Simulation summary

Compound	Case	Theory	C-Ga distance at the transition state (a bond that the reaction forms) [Å]	H-N distance at the transition state (a bond that the reaction forms) [Å]	C-H distance at the transition state (a bond that the reaction breaks) [Å]	Lower bound on the transition state's imaginary frequency [cm-1]
clean GaN(10-10)	reaction C3H8(g) → CH(CH3)2* + H* (dissociative adsorption; CH(CH3)2 goes to the Ga atom and H to the N atom) at two top atoms that face each other across a trough (bare Ga and bare N), 1.32 nm² cell	r2SCAN+rVV10	2.22	1.36	1.42	1384